Computed values

Task: estimate the PBE+D3(BJ) result for ordered AlP0.75As0.25 (space group Cm, monoclinic) (remark: doubtful: it includes the strain energy of another functional's geometry).
Answer: energy of formation -0.5 eV/atom

Q: What does DFT (PBE) give for Mg2AlIn3S8 (space group R-3m, rhombohedral)?
A: The energy of formation is -0.9 eV/atom.

Q: What does DFT (PBE) give for LiNbS3 (space group R3c, rhombohedral)?
A: The energy of formation is -0.9 eV/atom.

Q: What does DFT (PBE) give for ScTiCN (space group R3m, rhombohedral)?
A: The energy of formation is -1.3 eV/atom.